Relaxed structures from a DFT study of an N vacancy near the interface of pseudomorphic Al0.5Ga0.5N on GaN(0001)

They can include metastable forms and reference structures, such as a clean host or a free molecule. Learned potentials proposed many of the starting structures, and made any amorphous part.

A periodic cell (Al40Ga120N159, net moment 1 μB), relaxed in r2SCAN:
319
Lattice="12.7344 0 0 0 11.0283 0 0 0 25.6158" pbc="T T T"
N 6.39 1.834 0.713
N 9.542 1.839 0.68
N 12.696 1.864 0.721
N 4.701 4.53 0.747
N 1.54 4.636 0.678
N 7.933 4.588 0.682
N 11.119 4.617 0.728
N 6.347 7.318 0.684
N 3.174 7.365 0.73
N 9.542 7.355 0.727
N 12.731 7.393 0.686
N 4.794 10.071 0.665
N 7.961 10.099 0.724
N 11.14 10.118 0.683
N 1.622 10.207 0.746
Ga 4.731 0.927 1.227
Ga 11.126 0.921 1.343
Ga 6.343 3.666 1.349
Ga 9.527 3.675 1.337
Ga 7.946 6.421 1.34
Ga 1.574 6.455 1.345
Ga 0.013 9.239 1.342
Ga 3.191 9.216 1.349
Ga 6.366 9.165 1.338
Ga 7.964 0.912 1.35
Ga 1.639 1.089 1.365
Ga 3.046 3.58 1.361
Ga 12.709 3.699 1.351
Ga 4.748 6.405 1.352
Ga 11.146 6.457 1.351
Ga 9.559 9.193 1.351
N 4.752 0.929 3.24
N 1.588 0.933 3.322
N 7.953 0.92 3.303
N 11.133 0.925 3.3
N 3.168 3.682 3.322
N 6.359 3.679 3.302
N 9.539 3.679 3.296
N 12.722 3.687 3.306
N 1.582 6.441 3.302
N 4.768 6.434 3.304
N 7.951 6.434 3.298
N 11.139 6.444 3.305
N 3.18 9.196 3.302
N 6.362 9.189 3.295
N 9.55 9.195 3.305
N 12.731 9.202 3.298
Ga 3.182 1.843 3.945
Ga 6.348 1.834 3.909
Ga 9.541 1.843 3.937
Ga 12.723 1.849 3.937
Ga 1.577 4.605 3.944
Ga 4.765 4.596 3.931
Ga 7.949 4.596 3.935
Ga 11.129 4.603 3.933
Ga 3.177 7.358 3.933
Ga 6.359 7.353 3.933
Ga 9.543 7.356 3.933
Ga 12.729 7.365 3.936
Ga 1.59 10.119 3.928
Ga 4.771 10.124 3.912
Ga 7.953 10.11 3.931
Ga 11.139 10.117 3.938
N 3.182 1.84 5.9
N 6.357 1.838 5.876
N 9.544 1.842 5.893
N 12.727 1.844 5.895
N 1.583 4.601 5.899
N 4.77 4.598 5.892
N 7.952 4.597 5.892
N 11.134 4.6 5.892
N 3.179 7.356 5.891
N 6.361 7.355 5.89
N 9.544 7.355 5.891
N 12.728 7.359 5.894
N 1.588 10.114 5.89
N 4.772 10.117 5.877
N 7.954 10.111 5.889
N 11.138 10.113 5.895
Ga 1.586 0.923 6.525
Ga 4.773 0.921 6.525
Ga 7.949 0.922 6.519
Ga 11.136 0.923 6.527
Ga 3.178 3.681 6.525
Ga 6.359 3.675 6.52
Ga 9.544 3.68 6.525
Ga 12.725 3.681 6.529
Ga 1.586 6.44 6.527
Ga 4.769 6.435 6.525
Ga 7.952 6.436 6.524
Ga 11.136 6.438 6.526
Ga 3.181 9.196 6.52
Ga 6.36 9.194 6.518
Ga 9.545 9.193 6.525
Ga 12.731 9.196 6.526
N 1.587 0.921 8.485
N 4.772 0.92 8.482
N 7.953 0.921 8.48
N 11.138 0.921 8.483
N 3.179 3.679 8.482
N 6.362 3.676 8.481
N 9.546 3.678 8.482
N 12.729 3.679 8.487
N 1.588 6.437 8.483
N 4.771 6.435 8.484
N 7.954 6.435 8.481
N 11.138 6.436 8.485
N 3.181 9.193 8.481
N 6.362 9.192 8.477
N 9.546 9.192 8.484
N 12.731 9.193 8.483
Ga 3.181 1.84 9.114
Ga 6.362 1.839 9.117
Ga 9.546 1.84 9.114
Ga 12.729 1.839 9.118
Ga 1.589 4.598 9.115
Ga 4.771 4.596 9.116
Ga 7.955 4.597 9.113
Ga 11.136 4.597 9.119
Ga 3.179 7.355 9.116
Ga 6.364 7.355 9.113
Ga 9.545 7.353 9.117
Ga 12.731 7.355 9.116
Ga 1.588 10.111 9.117
Ga 4.773 10.111 9.114
Ga 7.953 10.111 9.114
Ga 11.14 10.112 9.115
N 3.184 1.839 11.071
N 6.363 1.837 11.077
N 9.55 1.839 11.071
N 12.73 1.837 11.078
N 1.592 4.597 11.072
N 4.771 4.594 11.076
N 7.958 4.596 11.07
N 11.138 4.594 11.078
N 0 7.354 11.072
N 3.179 7.352 11.076
N 6.367 7.354 11.07
N 9.546 7.351 11.077
N 1.588 10.108 11.077
N 4.776 10.111 11.071
N 7.954 10.108 11.075
N 11.143 10.111 11.072
Ga 1.591 0.92 11.704
Ga 4.771 0.918 11.714
Ga 7.958 0.92 11.703
Ga 11.138 0.918 11.714
Ga -0.001 3.677 11.704
Ga 3.18 3.675 11.714
Ga 6.366 3.677 11.703
Ga 9.546 3.675 11.714
Ga 1.588 6.432 11.714
Ga 4.775 6.434 11.703
Ga 7.955 6.432 11.713
Ga 11.142 6.434 11.704
Ga 3.183 9.191 11.704
Ga 6.363 9.189 11.713
Ga 9.55 9.191 11.703
Ga 12.731 9.19 11.714
N 1.624 0.937 13.658
N 4.744 0.9 13.682
N 7.991 0.936 13.658
N 11.112 0.9 13.682
N 0.032 3.694 13.659
N 3.152 3.657 13.682
N 6.399 3.693 13.658
N 9.52 3.657 13.682
N 1.561 6.414 13.682
N 7.928 6.414 13.681
N 4.807 6.45 13.657
N 11.175 6.451 13.659
N 3.215 9.207 13.658
N 6.336 9.171 13.681
N 9.583 9.208 13.657
N 12.704 9.171 13.682
Ga 0.002 1.838 14.275
Al 3.184 1.837 14.263
Ga 6.369 1.838 14.274
Al 9.552 1.837 14.262
Al 1.592 4.594 14.264
Ga 4.777 4.595 14.274
Al 7.96 4.594 14.262
Ga 11.144 4.595 14.275
Al 0.001 7.351 14.263
Ga 3.185 7.351 14.275
Al 6.368 7.35 14.262
Ga 9.552 7.352 14.274
Ga 1.593 10.109 14.275
Al 4.776 10.108 14.263
Ga 7.961 10.108 14.274
Al 11.143 10.108 14.262
N 3.153 1.817 16.16
N 9.521 1.817 16.158
N 0.033 1.853 16.235
N 6.399 1.853 16.234
N 1.561 4.574 16.16
N 4.806 4.61 16.234
N 7.928 4.574 16.158
N 11.175 4.61 16.235
N 6.336 7.329 16.158
N 12.704 7.331 16.16
N 3.215 7.366 16.235
N 9.583 7.367 16.234
N 1.623 10.124 16.234
N 4.744 10.087 16.159
N 7.991 10.123 16.233
N 11.113 10.088 16.159
Al 1.599 0.919 16.8
Ga 4.77 0.912 16.803
Al 7.967 0.918 16.796
Ga 11.138 0.912 16.804
Al 0.007 3.676 16.802
Ga 3.178 3.669 16.804
Al 6.373 3.677 16.798
Ga 9.545 3.669 16.803
Ga 1.586 6.426 16.805
Al 4.781 6.432 16.799
Ga 7.953 6.426 16.803
Al 11.149 6.434 16.8
Al 3.189 9.19 16.798
Ga 6.362 9.181 16.801
Al 9.558 9.19 16.798
Ga 12.729 9.184 16.804
N 1.632 0.936 18.695
N 8.001 0.935 18.69
N 0.039 3.693 18.698
N 6.405 3.695 18.692
N 4.813 6.448 18.694
N 11.182 6.451 18.694
N 3.22 9.205 18.693
N 9.591 9.207 18.692
N 4.748 0.895 18.764
N 11.117 0.897 18.765
N 3.155 3.653 18.765
N 9.522 3.655 18.763
N 1.563 6.41 18.767
N 7.931 6.411 18.763
N 6.341 9.165 18.76
N 12.708 9.169 18.765
Ga 0.014 1.839 19.337
Al 3.184 1.831 19.332
Ga 6.384 1.84 19.326
Al 9.553 1.832 19.331
Al 1.592 4.588 19.337
Ga 4.785 4.595 19.336
Al 7.958 4.589 19.332
Ga 11.153 4.597 19.334
Al -0.001 7.347 19.335
Al 6.366 7.343 19.333
Ga 3.195 7.352 19.335
Ga 9.562 7.353 19.334
Ga 1.604 10.111 19.336
Al 4.776 10.097 19.326
Ga 7.972 10.109 19.33
Al 11.143 10.103 19.333
N 3.159 1.81 21.228
N 9.524 1.814 21.222
N 1.565 4.568 21.233
N 7.926 4.57 21.224
N 6.333 7.32 21.225
N 12.704 7.331 21.228
N 4.747 10.073 21.216
N 11.115 10.085 21.226
N 0.043 1.852 21.302
N 6.412 1.854 21.285
N 4.805 4.604 21.301
N 11.178 4.612 21.296
N 3.219 7.365 21.297
N 9.586 7.366 21.295
N 1.63 10.129 21.3
N 7.997 10.121 21.291
Ga 4.789 0.899 21.833
Al 1.607 0.92 21.873
Al 7.974 0.915 21.86
Ga 11.14 0.91 21.865
Al 0.006 3.676 21.868
Ga 3.179 3.659 21.871
Al 6.375 3.674 21.866
Ga 9.545 3.667 21.865
Ga 1.586 6.426 21.867
Al 4.781 6.427 21.872
Ga 7.955 6.422 21.866
Al 11.152 6.435 21.868
Ga -0.001 9.185 21.871
Al 3.192 9.187 21.866
Ga 6.367 9.173 21.86
Al 9.562 9.189 21.866
N 4.782 0.871 23.788
N 8.01 0.93 23.752
N 11.118 0.899 23.82
N 1.653 0.951 23.786
N 0.033 3.699 23.759
N 6.399 3.692 23.76
N 9.516 3.654 23.823
N 1.559 6.41 23.823
N 4.806 6.436 23.769
N 7.928 6.406 23.823
N 11.184 6.459 23.763
N 3.222 9.207 23.76
N 6.345 9.15 23.817
N 9.596 9.208 23.759
N 12.714 9.18 23.831
N 3.148 3.624 23.856
Ga 0.005 1.85 24.398
Al 3.243 1.797 24.36
Ga 6.397 1.836 24.384
Al 9.555 1.833 24.4
Al 1.578 4.593 24.408
Ga 4.775 4.58 24.415
Al 7.953 4.588 24.401
Ga 11.144 4.603 24.394
Al 6.364 7.333 24.403
Al 0.002 7.358 24.405
Ga 3.187 7.352 24.397
Ga 9.556 7.354 24.393
Ga 1.611 10.121 24.413
Al 4.788 10.082 24.391
Ga 7.971 10.103 24.39
Al 11.146 10.11 24.402

A periodic cell (Al40Ga120N159, charge +1), relaxed in r2SCAN:
319
Lattice="12.7344 0 0 0 11.0283 0 0 0 25.6158" pbc="T T T"
N 0.027 1.841 0.722
N 6.344 1.841 0.723
N 9.549 1.838 0.68
N 1.6 4.572 0.678
N 4.764 4.573 0.723
N 7.953 4.594 0.678
N 11.147 4.597 0.723
N 0.008 7.352 0.68
N 3.185 7.352 0.723
N 6.355 7.351 0.68
N 9.552 7.354 0.724
N 1.609 10.132 0.722
N 4.759 10.128 0.678
N 7.957 10.111 0.724
N 11.145 10.109 0.679
Ga 11.14 0.912 1.34
Ga 9.545 3.676 1.339
Ga 1.591 6.429 1.342
Ga 7.953 6.433 1.339
Ga 6.363 9.189 1.341
Ga 12.73 9.192 1.341
Ga 1.614 0.933 1.361
Ga 4.761 0.919 1.351
Ga 7.963 0.918 1.353
Ga 0 3.682 1.355
Ga 3.175 3.66 1.351
Ga 6.376 3.682 1.355
Ga 4.775 6.434 1.354
Ga 11.148 6.44 1.351
Ga 3.188 9.188 1.355
Ga 9.556 9.193 1.351
N 1.602 0.925 3.299
N 4.764 0.922 3.293
N 7.957 0.921 3.3
N 11.143 0.919 3.293
N 0 3.678 3.301
N 3.181 3.664 3.293
N 6.369 3.678 3.301
N 9.548 3.676 3.294
N 1.591 6.428 3.294
N 4.775 6.43 3.301
N 7.956 6.434 3.294
N 11.145 6.436 3.301
N 0.002 9.191 3.293
N 3.185 9.188 3.301
N 6.362 9.191 3.293
N 9.552 9.194 3.301
Ga 6.37 1.842 3.938
Ga 9.552 1.84 3.938
Ga 12.73 1.842 3.938
Ga 1.586 4.595 3.942
Ga 4.78 4.594 3.939
Ga 7.962 4.598 3.941
Ga 11.139 4.598 3.937
Ga 3.182 7.348 3.94
Ga 0 7.352 3.939
Ga 6.368 7.352 3.939
Ga 9.55 7.353 3.936
Ga 1.593 10.104 3.938
Ga 4.774 10.104 3.942
Ga 7.958 10.109 3.937
Ga 11.143 10.11 3.94
Ga 3.184 1.838 3.962
N 0.001 1.837 5.888
N 3.183 1.838 5.901
N 6.364 1.837 5.888
N 9.55 1.838 5.89
N 1.593 4.594 5.89
N 4.773 4.593 5.889
N 7.958 4.595 5.891
N 11.142 4.595 5.889
N 0.001 7.352 5.89
N 3.183 7.352 5.89
N 6.365 7.352 5.89
N 9.55 7.352 5.889
N 1.591 10.111 5.888
N 4.774 10.111 5.89
N 7.957 10.109 5.889
N 11.143 10.109 5.891
Ga 1.589 0.918 6.536
Ga 4.777 0.918 6.537
Ga 7.959 0.918 6.53
Ga 11.142 0.919 6.53
Ga 3.183 3.678 6.537
Ga 6.367 3.676 6.531
Ga 9.55 3.676 6.53
Ga 12.732 3.676 6.531
Ga 1.591 6.433 6.531
Ga 4.774 6.433 6.531
Ga 7.959 6.434 6.53
Ga 11.141 6.433 6.53
Ga -0.001 9.19 6.53
Ga 3.182 9.19 6.532
Ga 6.367 9.19 6.53
Ga 9.55 9.19 6.529
N 1.59 0.918 8.487
N 4.775 0.918 8.485
N 7.957 0.919 8.484
N 11.142 0.919 8.482
N -0.001 3.675 8.484
N 3.183 3.676 8.486
N 6.365 3.675 8.485
N 9.55 3.676 8.482
N 1.591 6.432 8.482
N 4.774 6.432 8.485
N 7.958 6.433 8.482
N 11.141 6.433 8.484
N 0 9.19 8.482
N 3.182 9.19 8.485
N 6.366 9.19 8.482
N 9.549 9.19 8.484
Ga 3.184 1.838 9.123
Ga 6.366 1.837 9.124
Ga 9.551 1.838 9.12
Ga 12.731 1.837 9.124
Ga 1.591 4.596 9.122
Ga 4.774 4.594 9.124
Ga 7.959 4.596 9.12
Ga 11.14 4.594 9.122
Ga 0 7.353 9.12
Ga 3.181 7.351 9.123
Ga 6.367 7.352 9.12
Ga 9.549 7.351 9.122
Ga 1.589 10.107 9.124
Ga 4.776 10.109 9.122
Ga 7.957 10.108 9.122
Ga 11.143 10.11 9.119
N 3.185 1.839 11.075
N 6.364 1.836 11.08
N 9.552 1.839 11.073
N 12.731 1.836 11.08
N 1.593 4.596 11.075
N 4.772 4.593 11.08
N 7.96 4.596 11.073
N 11.139 4.593 11.078
N 0.001 7.353 11.073
N 3.18 7.351 11.079
N 6.368 7.353 11.073
N 9.547 7.351 11.078
N 1.588 10.107 11.08
N 4.776 10.11 11.075
N 7.955 10.108 11.078
N 11.144 10.11 11.073
Ga 1.592 0.919 11.709
Ga 4.772 0.918 11.719
Ga 7.959 0.919 11.708
Ga 11.139 0.917 11.718
Ga 0 3.677 11.708
Ga 3.18 3.675 11.719
Ga 6.368 3.677 11.708
Ga 9.548 3.675 11.717
Ga 1.588 6.432 11.718
Ga 4.776 6.434 11.708
Ga 7.956 6.432 11.717
Ga 11.143 6.434 11.707
Ga 3.184 9.191 11.709
Ga 6.364 9.189 11.718
Ga 9.551 9.191 11.707
Ga 12.731 9.189 11.718
N 1.623 0.937 13.662
N 4.743 0.901 13.686
N 7.99 0.937 13.661
N 11.111 0.901 13.685
N 0.031 3.694 13.662
N 3.152 3.658 13.686
N 6.398 3.694 13.662
N 9.519 3.658 13.684
N 1.56 6.415 13.685
N 7.927 6.415 13.684
N 4.806 6.451 13.661
N 11.173 6.452 13.66
N 3.214 9.209 13.662
N 6.335 9.172 13.685
N 9.582 9.209 13.66
N 12.703 9.172 13.685
Ga 0 1.839 14.277
Al 3.183 1.838 14.266
Ga 6.368 1.839 14.277
Al 9.55 1.838 14.264
Al 1.591 4.595 14.265
Ga 4.776 4.596 14.277
Al 7.959 4.595 14.264
Ga 11.143 4.596 14.276
Al -0.001 7.352 14.264
Ga 3.184 7.353 14.276
Al 6.367 7.352 14.264
Ga 9.551 7.353 14.276
Ga 1.592 10.11 14.277
Al 4.775 10.109 14.266
Ga 7.96 10.11 14.276
Al 11.142 10.109 14.264
N 3.15 1.819 16.165
N 9.517 1.819 16.161
N 0.029 1.855 16.239
N 6.396 1.855 16.239
N 1.559 4.576 16.164
N 4.804 4.612 16.239
N 7.926 4.576 16.162
N 11.171 4.612 16.237
N 6.334 7.333 16.162
N 12.701 7.333 16.162
N 3.213 7.37 16.238
N 9.58 7.37 16.236
N 1.621 10.127 16.239
N 4.742 10.091 16.164
N 7.988 10.126 16.237
N 11.109 10.09 16.162
Al 1.595 0.922 16.8
Ga 4.767 0.915 16.804
Al 7.963 0.921 16.798
Ga 11.133 0.914 16.802
Al 0.003 3.679 16.798
Ga 3.175 3.672 16.804
Al 6.372 3.679 16.798
Ga 9.543 3.672 16.802
Ga 1.583 6.429 16.802
Al 4.779 6.437 16.798
Ga 7.951 6.429 16.802
Al 11.146 6.436 16.798
Al 3.187 9.193 16.798
Ga 6.36 9.185 16.802
Al 9.554 9.193 16.798
Ga 12.725 9.185 16.802
N 1.627 0.94 18.701
N 7.994 0.939 18.695
N 0.034 3.697 18.696
N 6.403 3.697 18.696
N 4.81 6.454 18.696
N 11.177 6.454 18.695
N 3.218 9.21 18.697
N 9.585 9.211 18.695
N 4.742 0.901 18.772
N 11.109 0.9 18.765
N 3.151 3.657 18.772
N 9.518 3.658 18.765
N 1.559 6.415 18.766
N 7.927 6.415 18.765
N 6.335 9.172 18.766
N 12.701 9.171 18.765
Ga 0.003 1.843 19.326
Al 3.178 1.835 19.331
Ga 6.378 1.843 19.325
Al 9.546 1.836 19.329
Al 1.584 4.595 19.326
Ga 4.785 4.602 19.325
Al 7.956 4.594 19.329
Ga 11.148 4.601 19.329
Al 12.728 7.35 19.329
Ga 3.19 7.355 19.329
Al 6.364 7.35 19.329
Ga 9.558 7.357 19.33
Ga 1.597 10.11 19.326
Al 4.772 10.104 19.327
Ga 7.967 10.113 19.33
Al 11.137 10.107 19.33
N 3.148 1.817 21.242
N 9.515 1.818 21.226
N 1.554 4.577 21.226
N 7.924 4.575 21.225
N 6.332 7.332 21.226
N 12.698 7.332 21.226
N 4.74 10.086 21.226
N 11.107 10.089 21.227
N 0.028 1.857 21.296
N 6.401 1.857 21.296
N 4.808 4.615 21.296
N 11.173 4.614 21.295
N 3.214 7.37 21.297
N 9.582 7.371 21.296
N 1.622 10.125 21.296
N 7.99 10.128 21.297
Al 1.582 0.914 21.841
Ga 4.781 0.906 21.833
Ga 3.175 3.688 21.832
Al 7.966 0.921 21.861
Ga 11.13 0.913 21.859
Al 0 3.68 21.859
Al 6.375 3.681 21.859
Ga 9.542 3.672 21.859
Ga 1.581 6.432 21.859
Al 4.781 6.439 21.86
Ga 7.952 6.429 21.86
Al 11.145 6.436 21.862
Al 3.186 9.19 21.859
Ga 6.362 9.182 21.86
Al 9.555 9.192 21.862
Ga 12.722 9.183 21.858
N 1.622 0.937 23.76
N 4.742 0.9 23.826
N 7.992 0.941 23.761
N 11.11 0.9 23.824
N 0.036 3.697 23.758
N 3.151 3.657 23.826
N 6.403 3.697 23.758
N 9.516 3.657 23.822
N 1.558 6.409 23.824
N 7.923 6.415 23.823
N 4.81 6.451 23.76
N 11.179 6.456 23.76
N 3.219 9.21 23.758
N 6.329 9.173 23.825
N 9.586 9.213 23.76
N 12.702 9.171 23.824
Al 3.182 1.837 24.209
Ga 6.382 1.849 24.386
Al 9.548 1.839 24.396
Ga 12.728 1.848 24.385
Al 1.581 4.594 24.394
Ga 4.791 4.602 24.386
Al 7.959 4.597 24.395
Ga 11.144 4.602 24.386
Al 12.731 7.349 24.396
Ga 3.188 7.352 24.386
Al 6.364 7.351 24.395
Ga 9.555 7.357 24.387
Ga 1.597 10.1 24.385
Al 4.77 10.101 24.395
Ga 7.965 10.111 24.388
Al 11.139 10.107 24.396

A periodic cell (Al40Ga120N159, charge +2, net moment 1 μB), relaxed in r2SCAN:
319
Lattice="12.7344 0 0 0 11.0283 0 0 0 25.6158" pbc="T T T"
N 0.01 1.847 0.712
N 6.361 1.846 0.713
N 9.549 1.843 0.671
N 1.588 4.586 0.671
N 4.777 4.587 0.713
N 7.953 4.592 0.674
N 11.147 4.595 0.719
N 6.364 7.348 0.671
N 12.732 7.35 0.671
N 3.185 7.355 0.72
N 9.552 7.353 0.719
N 1.603 10.114 0.712
N 4.765 10.111 0.671
N 7.959 10.113 0.72
N 11.142 10.111 0.675
Ga 11.115 0.909 1.34
Ga 9.545 3.68 1.339
Ga 7.96 6.428 1.338
Ga 1.578 6.455 1.343
Ga 6.384 9.169 1.341
Ga 9.555 9.188 1.35
Ga 12.708 9.173 1.34
Ga 1.457 0.842 1.416
Ga 4.914 0.831 1.405
Ga 7.987 0.916 1.353
Ga 6.383 3.686 1.361
Ga 12.726 3.686 1.361
Ga 3.175 3.839 1.405
Ga 11.14 6.435 1.35
Ga 4.787 6.458 1.354
Ga 3.188 9.185 1.361
N 1.592 0.919 3.312
N 4.773 0.917 3.303
N 7.958 0.922 3.297
N 11.142 0.92 3.289
N 0 3.678 3.302
N 3.18 3.675 3.303
N 6.369 3.678 3.302
N 9.548 3.676 3.291
N 1.589 6.429 3.291
N 4.776 6.431 3.299
N 7.956 6.433 3.291
N 11.143 6.436 3.299
N 0 9.191 3.29
N 3.184 9.188 3.302
N 6.362 9.19 3.29
N 9.552 9.194 3.298
Ga 9.551 1.843 3.946
Ga 7.966 4.601 3.946
Ga 11.134 4.6 3.943
Ga 3.182 7.345 3.947
Ga 6.372 7.351 3.947
Ga 9.549 7.354 3.94
Ga 12.729 7.352 3.947
Ga 7.96 10.108 3.943
Ga 11.14 10.109 3.946
Ga 3.183 1.838 3.953
Ga 12.714 1.85 3.959
Ga 6.384 1.85 3.958
Ga 1.571 4.604 3.962
Ga 4.794 4.603 3.959
Ga 1.591 10.087 3.959
Ga 4.775 10.087 3.962
N -0.001 1.838 5.895
N 3.183 1.838 5.888
N 6.365 1.838 5.895
N 9.55 1.838 5.891
N 1.591 4.595 5.897
N 4.774 4.594 5.895
N 7.958 4.595 5.892
N 11.142 4.595 5.89
N 0 7.353 5.891
N 3.182 7.352 5.892
N 6.365 7.352 5.892
N 9.549 7.352 5.889
N 1.591 10.109 5.895
N 4.774 10.11 5.897
N 7.957 10.11 5.889
N 11.143 10.11 5.891
Ga 1.589 0.919 6.543
Ga 4.775 0.919 6.543
Ga 7.96 0.917 6.54
Ga 11.139 0.917 6.54
Ga 3.183 3.677 6.543
Ga 6.369 3.678 6.544
Ga 9.55 3.676 6.538
Ga 12.729 3.678 6.544
Ga 1.59 6.436 6.542
Ga 4.774 6.436 6.542
Ga 7.959 6.434 6.537
Ga 11.139 6.434 6.537
Ga 3.182 9.187 6.545
Ga 6.37 9.189 6.541
Ga 9.549 9.189 6.536
Ga 12.73 9.189 6.541
N 1.591 0.919 8.488
N 4.773 0.919 8.486
N 7.957 0.919 8.488
N 11.141 0.919 8.486
N 3.182 3.675 8.486
N 6.365 3.676 8.489
N 9.549 3.676 8.485
N 12.733 3.676 8.489
N 1.591 6.433 8.487
N 4.773 6.433 8.489
N 7.957 6.433 8.484
N 11.141 6.433 8.486
N -0.001 9.19 8.486
N 3.182 9.19 8.49
N 6.365 9.19 8.486
N 9.549 9.19 8.486
Ga 3.183 1.838 9.131
Ga 6.365 1.837 9.131
Ga 9.55 1.839 9.127
Ga 12.731 1.837 9.131
Ga 1.591 4.596 9.129
Ga 4.773 4.594 9.132
Ga 7.959 4.596 9.127
Ga 11.139 4.595 9.13
Ga 3.181 7.351 9.133
Ga 6.367 7.352 9.127
Ga 9.548 7.352 9.127
Ga 12.733 7.352 9.127
Ga 1.589 10.108 9.131
Ga 4.775 10.109 9.129
Ga 7.957 10.108 9.129
Ga 11.141 10.109 9.127
N 3.184 1.839 11.079
N 6.362 1.836 11.083
N 9.551 1.839 11.076
N 12.731 1.836 11.083
N 1.593 4.595 11.078
N 4.771 4.593 11.083
N 7.959 4.596 11.076
N 11.139 4.593 11.082
N 0.001 7.353 11.077
N 3.179 7.351 11.084
N 6.367 7.353 11.077
N 9.547 7.35 11.08
N 1.588 10.108 11.083
N 4.775 10.111 11.078
N 7.954 10.108 11.082
N 11.143 10.11 11.076
Ga 1.591 0.92 11.714
Ga 4.771 0.918 11.725
Ga 7.958 0.919 11.712
Ga 11.139 0.918 11.722
Ga -0.001 3.676 11.713
Ga 3.18 3.674 11.725
Ga 6.367 3.676 11.713
Ga 9.547 3.675 11.721
Ga 1.588 6.431 11.723
Ga 4.775 6.433 11.713
Ga 7.955 6.432 11.721
Ga 11.142 6.434 11.711
Ga 3.183 9.191 11.714
Ga 6.363 9.189 11.723
Ga 9.55 9.19 11.71
Ga 12.731 9.189 11.723
N 1.622 0.938 13.667
N 4.742 0.901 13.69
N 7.988 0.938 13.664
N 11.111 0.901 13.687
N 0.031 3.694 13.666
N 3.151 3.657 13.69
N 6.396 3.694 13.666
N 9.518 3.658 13.686
N 1.559 6.414 13.688
N 7.926 6.415 13.686
N 4.805 6.45 13.665
N 11.172 6.451 13.662
N 3.213 9.209 13.666
N 6.334 9.172 13.688
N 9.581 9.208 13.662
N 12.703 9.172 13.688
Ga 0 1.838 14.28
Al 3.182 1.838 14.27
Ga 6.366 1.838 14.279
Al 9.55 1.839 14.264
Al 1.591 4.594 14.268
Ga 4.774 4.595 14.28
Al 7.958 4.596 14.264
Ga 11.142 4.596 14.276
Ga 3.183 7.353 14.276
Al 6.366 7.352 14.265
Ga 9.55 7.353 14.276
Al 12.733 7.352 14.265
Ga 1.591 10.111 14.28
Al 4.774 10.11 14.268
Ga 7.959 10.11 14.276
Al 11.141 10.109 14.264
N 3.149 1.819 16.172
N 9.516 1.819 16.162
N 0.029 1.854 16.244
N 6.394 1.854 16.244
N 1.559 4.575 16.169
N 4.802 4.611 16.244
N 7.925 4.576 16.162
N 11.17 4.612 16.237
N 6.333 7.333 16.162
N 12.7 7.333 16.162
N 3.212 7.37 16.238
N 9.579 7.369 16.237
N 1.619 10.128 16.244
N 4.741 10.092 16.169
N 7.988 10.126 16.237
N 11.107 10.09 16.162
Al 1.595 0.922 16.805
Ga 4.765 0.915 16.806
Al 7.963 0.92 16.794
Ga 11.131 0.913 16.797
Al 0.001 3.679 16.794
Ga 3.174 3.67 16.806
Al 6.372 3.68 16.794
Ga 9.542 3.672 16.798
Ga 1.582 6.431 16.797
Al 4.779 6.438 16.794
Ga 7.951 6.429 16.798
Al 11.144 6.435 16.795
Al 3.186 9.192 16.795
Ga 6.361 9.185 16.797
Al 9.553 9.192 16.795
Ga 12.722 9.185 16.797
N 1.628 0.941 18.714
N 7.995 0.938 18.693
N 0.03 3.698 18.694
N 6.404 3.698 18.694
N 4.81 6.456 18.694
N 11.175 6.453 18.694
N 3.217 9.208 18.695
N 9.584 9.21 18.694
N 4.739 0.902 18.785
N 11.107 0.899 18.763
N 3.151 3.655 18.785
N 9.518 3.657 18.764
N 1.557 6.417 18.763
N 7.926 6.415 18.764
N 6.336 9.171 18.763
N 12.698 9.17 18.763
Al 3.178 1.835 19.343
Ga 6.383 1.846 19.312
Al 9.546 1.837 19.322
Ga 12.729 1.846 19.313
Al 1.578 4.598 19.315
Ga 4.79 4.606 19.312
Al 7.958 4.595 19.323
Ga 11.144 4.602 19.322
Al 12.725 7.349 19.322
Ga 3.189 7.354 19.321
Al 6.365 7.35 19.322
Ga 9.556 7.357 19.323
Ga 1.594 10.102 19.314
Al 4.772 10.097 19.316
Ga 7.967 10.112 19.322
Al 11.135 10.106 19.323
N 9.514 1.819 21.222
N 1.545 4.583 21.218
N 7.925 4.576 21.222
N 6.334 7.331 21.223
N 12.694 7.331 21.222
N 4.742 10.075 21.218
N 11.104 10.089 21.223
N 3.147 1.818 21.292
N 0.017 1.859 21.287
N 6.41 1.86 21.288
N 4.815 4.622 21.288
N 11.171 4.614 21.292
N 3.213 7.368 21.294
N 9.581 7.371 21.293
N 1.617 10.114 21.287
N 7.989 10.128 21.294
Al 1.55 0.896 21.808
Ga 4.815 0.887 21.796
Ga 11.123 0.911 21.848
Ga 3.175 3.727 21.796
Al 6.379 3.683 21.849
Al 12.728 3.681 21.849
Ga 1.576 6.439 21.85
Al 3.184 9.186 21.849
Ga 12.714 9.178 21.848
Al 7.972 0.919 21.852
Ga 9.542 3.673 21.85
Al 4.783 6.445 21.852
Ga 7.954 6.428 21.851
Al 11.141 6.435 21.854
Ga 6.368 9.178 21.851
Al 9.553 9.19 21.854
N 1.602 0.925 23.736
N 4.755 0.893 23.808
N 7.993 0.941 23.756
N 11.107 0.9 23.819
N 0.036 3.696 23.754
N 3.151 3.673 23.808
N 6.402 3.697 23.754
N 9.515 3.657 23.818
N 1.557 6.411 23.82
N 7.923 6.414 23.818
N 4.81 6.454 23.756
N 11.177 6.454 23.755
N 3.217 9.212 23.754
N 6.33 9.172 23.82
N 9.585 9.212 23.756
N 12.699 9.17 23.819
Al 3.183 1.838 23.935
Ga 6.385 1.85 24.369
Al 9.547 1.84 24.384
Ga 12.722 1.849 24.367
Al 1.578 4.596 24.379
Ga 4.794 4.605 24.369
Al 7.961 4.598 24.387
Ga 11.141 4.602 24.378
Al 12.726 7.348 24.384
Ga 3.187 7.351 24.377
Al 6.368 7.35 24.383
Ga 9.554 7.355 24.379
Ga 1.593 10.095 24.367
Al 4.771 10.098 24.379
Ga 7.966 10.11 24.378
Al 11.136 10.107 24.387
